Computed values

Compound  System  Theory  Remark  Result
reaction Ru(C6H6)(chd)* → Ru(cyclo[CH2CHCHCHCHCH])(C6H6)* + H* on Ru(0001) precovered with 7.5 CO per nm²  1.59 nm² cell, chd: 1,3-cyclohexadiene  rev-vdW-DF2  this method missed its lab check on clean surfaces' barriers  Ea from the adsorbed reactant 1.01 eV; transition-state destabilisation relative to the clean surface, both energies referenced to the gas (positive = less stable) -0.51 eV
dissociation of adsorbed CH3CHCH2 into adsorbed CH2CHCH2 and H on Rh(100)  -  optB88-vdW//rev-vdW-DF2  the same calculation in rev-vdW-DF2 missed its lab check  Ea from the adsorbed reactant 0.30 eV; transition-state level on the energy profile, with the gas-phase reactant as zero -1.11 eV
dissociation of adsorbed HCOO into adsorbed HCO and O on Ir(100)  -  optB88-vdW//rev-vdW-DF2  the same calculation in rev-vdW-DF2 missed its lab check  Ea from the adsorbed reactant 0.75 eV